First-principles data

We ran hybrid DFT (HSE06) on an O vacancy with added SH near the interface of amorphous HfO2 on amorphous In2O3 (0.6 Å into the a-In2O3 from interface 1) (remark: one site in one model; the passivant doesn't stay bonded at the defect; its depth differs with its charge; this method missed its lab check) and found that its isotropic HFCC (33S) of the atom with the largest spin population, charge state +4 is 36.0 MHz.